| compound | space group | system | method | remark | result | experimental value |
|---|---|---|---|---|---|---|
| Fe₃Al₂ intermetallic | Fdd2, No. 43 | (010) facet, thickness t = 12.3 Å | SevenNet-0 (machine-learned potential) | doubtful: the cells may differ in a second way, such as a distortion that only some of them made, so their differences needn't come from the stated change | γ_surf 2.09 J m-2 | - |
| NiO₂F | C222₁, No. 20 | neutral oxygen self-interstitial (Oᵢ), 32-atom simulation cell | optPBE-vdW | - | density of states within about 0.4 eV of the Fermi energy 0.365 states/eV per atom; spin polarization near EF -2.46 %; net spin magnetisation per cell 6.802 μB; max. atomic spin moment ms 1.012 μB | - |
| InCrO3 | Pnma | (100) surface, 10.7 Å film | optB88-vdW | not the ground state; doubtful: it includes the strain energy of another functional's geometry | γ_surf 1.72 J m-2 | - |
| Ag3TeSeS2F | Cm | - | SevenNet-0 (machine-learned potential) | - | isotropic shear modulus μ (Hill approximation) 4.47 GPa; modulus of elasticity (Hill average) 12.66 GPa; highest Γ-point phonon frequency of the simulation cell 309.5 cm⁻¹; νH 0.415; aggregate compressional wave velocity VP 2.431 km s⁻¹; shear sound speed (polycrystalline) 0.926 km s⁻¹ | - |
| Mg₃Y₂Cu₂ intermetallic | Cmmm, No. 65 | - | PET-OMat-S (machine-learned potential) | - | volume 22.5 Å3/atom | - |
| GeTe | - | neutral germanium vacancy defect (Vac_Ge) in a sheet, supercell of 32 atoms, under tellurium-rich conditions | HSE06 | doubtful: it includes the strain energy of another functional's geometry | E_f 1.77 eV | - |
| TiPt₂S₃Se₃ | Cm, No. 8 | neutral sulfur vacancy defect (Vac_S) (site 1 of 3), 27-atom simulation cell | LDA | - | calculated energy gap between occupied and unoccupied states 0.000 eV | - |
| Cr₂SbTe₆(11-20) surface | P-31m, No. 162 | thickness t = 7.0 Å | PBEsol | not the ground state | mean nearest-neighbour distance 2.593 Å; film thickness measured between the outermost atomic centers 6.045 Å; minimum interatomic distance 2.515 Å | - |
| BaCa3Ge2 | Pmc21 | (110) surface, 8.6 Å film | r2SCAN | - | EA 2.01 eV | - |
| iron indium carbide (Fe₇InC₂) | Fm-3m, No. 225 | - | HSE06 | - | density of states within about 0.4 eV of the Fermi energy 0.363 states/eV per atom; spin polarization near EF -49.24 %; max. atomic spin moment ms 3.252 μB | - |
| V₂Cr₃MoMn₆ intermetallic | I4mm, No. 107 | - | PBEsol | - | formation energy from the elements -0.06 eV atom⁻¹ | - |
| Ag2Cu3Al2 | C2/m | (001) surface, 20.8 Å film | MACE-MPA-0 (machine-learned potential) | - | γ_surf 0.93 J m-2 | - |
| La₃RhIn₃Sn₂ intermetallic | P-62m, No. 189 | (10-10) facet, thickness t = 13.3 Å | HSE06 | - | E_vac − EF 3.17 eV | - |
| manganese titanium vanadium selenide (MnTiVSe₄) | P1, No. 1 | cadmium incorporated on the titanium sublattice (Cd_Ti), 1 in every 4 substituted | HSE06 | - | substitution energy E_sub 2.93 eV | - |
| MgLaZn₂In intermetallic | I-4m2, No. 119 | (100) facet, thickness t = 8.8 Å | HSE12+SOC | - | E_vac − EF 3.57 eV | - |
| Sc₃RhNi₂ intermetallic | P4/mmm, No. 123 | - | PBEsol | - | density of states within about 0.2 eV of the Fermi energy 0.529 states/eV per atom | - |
| ZnSiP₂ | C2, No. 5 | - | r2SCAN | - | reciprocal of the direction-averaged inverse hole effective mass 0.291 mₑ; isotropic shear modulus μ (Hill approximation) 58.89 GPa; modulus of elasticity (Hill average) 146.3 GPa; νH 0.242; aggregate compressional wave velocity VP 7.115 km s⁻¹; shear sound speed (polycrystalline) 4.149 km s⁻¹ | ZnSiP2 (I-42d): hole mass 0.4 m_e |
| Fe₁₃In₃ intermetallic | Amm2, No. 38 | - | PET-OMat-S (machine-learned potential) | - | volume 13.4 Å3/atom | - |
| CaPtZnAl₂ intermetallic | I4mm, No. 107 | neutral platinum vacancy defect (Vac_Pt), 25-atom simulation cell | r2SCAN+D3(BJ)-ATM | - | density of states within about 0.4 eV of the Fermi energy 0.451 states/eV per atom | - |
| V₂MoAl intermetallic | P4₂/mmc, No. 131 | - | r2SCAN | - | length of lattice vector a 4.791 Å; c-axis length 4.945 Å | - |
| strontium calcium oxide (SrCa₅O₆) | C2/m, No. 12 | (010) facet, thickness t = 10.3 Å | rigid-ion Morse (force field) | - | γ_surf 1.49 J m-2 | - |
| RhCo5Ni2 | Pmmn | - | PBEsol | - | density of states within about 0.4 eV of the Fermi energy 0.971 states/eV per atom; spin polarization near EF -42.12 %; isotropic shear modulus μ (Hill approximation) 113.2 GPa; modulus of elasticity (Hill average) 293.7 GPa; max. atomic spin moment ms 1.791 μB; νH 0.298 | - |
| In₄NP₃ | Pmm2, No. 25 | oxygen incorporated on the nitrogen sublattice (O_N), 1 in every 4 substituted | HSE06 | doubtful: it includes the strain energy of another functional's geometry | substitution energy E_sub -2.30 eV | - |
| Ca₂AgGa₆Sn intermetallic | C222, No. 21 | titanium incorporated on the calcium sublattice (Ti_Ca), 1 in every 6 substituted | HSE06 | doubtful: it includes the strain energy of another functional's geometry | substitution energy E_sub 2.71 eV | - |